Simulation summary

[HSE06] ZnGaInO4 (No. 10), zinc divacancy, Ga and Zn ordered in rows, charge -1, spin 1/2, about C1 symmetry, nucleus: In with 6 O at 2.08 to 2.27 Å, 2.27 Å from the atom with the most spin (remark: the isotropic part lacks core polarization): smallest-magnitude principal value of the ¹¹⁵In hyperfine tensor = -42.9 MHz, indium-115 hyperfine tensor eigenvalue with the second-largest absolute value = -49.5 MHz, ¹¹⁵In hyperfine A-tensor eigenvalue with the largest absolute value = -49.9 MHz
[HSE06] bixbyite In2O3, pair made of a Ge dopant on an In site and a N dopant on an O site, charge +3, spin 1/2, on the In site with 6 O at a mean 2.19 Å, about C1 symmetry, nucleus: In with 6 O at 2.11 to 2.33 Å, 3.19 Å from the atom with the most spin (remark: the isotropic part lacks core polarization): smallest-magnitude principal value of the ¹¹⁵In hyperfine tensor = 28.9 MHz, indium-115 hyperfine tensor eigenvalue with the second-largest absolute value = 29.3 MHz, ¹¹⁵In hyperfine A-tensor eigenvalue with the largest absolute value = 46.2 MHz